Simulation summary

Al(C2H5) adsorbed on θ-CuAl2(101) (Al/Cu-terminated)
functional: rev-vdW-DF2
shortest bond from adsorbate Al to surface Cu: 2.52 Å
shortest bond from adsorbate Al to surface Al: 2.77 Å
Al-C bond length within the adsorbate: 1.99 Å
C-H bond length within the adsorbate: 1.10 Å
C-C bond length within the adsorbate: 1.53 Å

AlHCp adsorbed on Al/Cu-terminated η2-CuAl(001) (axes b < c < a)
functional: rev-vdW-DF2
shortest bond from adsorbate Al to surface Cu: 2.56 Å
shortest bond from adsorbate Al to surface Al: 2.56 Å
shortest bond from adsorbate H to surface Al: 1.74 Å
Al-C bond length within the adsorbate: 2.07 Å
longest C-C bond length within the adsorbate: 1.46 Å
Al-H bond length within the adsorbate: 1.75 Å